| Formula | Symmetry | Functional | Height above the crystal of the lowest other structure that a search finds, as a learned potential alone relaxes both [meV per atom] |
|---|---|---|---|
| tetragonal NbGa<sub>2</sub> | I4<sub>1</sub>/amd, tetragonal | a learned potential | -44 |